Computed values

formula & symmetry & method & electron effective mass [m_e] \\
\hline
BaBeFO$_4$P & Cc, monoclinic & r2SCAN & 0.50 \\